Simulation summary

formula, space group, system, theory, remark, ³¹P isotropic hyperfine interaction a_iso [MHz], "anisotropic part of the ³¹P hyperfine tensor, (A∥ − a_iso)/2 [MHz]"
zinc blende gallium monophosphide, "F-43m, cubic", "vacancy–Mg complex (V_P–Mg_Ga), charge -1, spin 1/2, about Cs symmetry, nucleus: P with 4 Ga at 2.35 to 2.38 Å, 2.38 Å from the atom with the most spin, mean of 2 alike", DFT-HSE06, the isotropic part lacks core polarization, 135, 18.9
ZB indium monophosphide, -, "vacancy–Si complex (V_P–Si_In), charge +1, spin 1/2, about Cs symmetry, nucleus: P with 4 In at 2.55 to 2.57 Å, 6.27 Å from the atom with the most spin", DD-PBE0 on HSE06 geometries, the isotropic part lacks core polarization, 30.6, 6.53